Computed values

At the a collision-limit estimate on r²SCAN-D4//PBE0-D3(BJ) level, the gas-phase reaction RhCl(cod) → Rh(cod) + Cl (cod: 1,5-cyclooctadiene) (remark: not checked against measurements) shows a log10(k∞,max/s⁻¹) at 200 °C of -28.5, a log10(k∞,max/s⁻¹) at 300 °C of -20.6 and a log10(k∞,max/s⁻¹) at 400 °C of -15.0.